Computed values

crystal  symmetry  theory  Mo-site μ_spin magnitude (incl. SOC) [Bohr magnetons]
MoCr5Ir6  Immm, #71  r2SCAN  0.23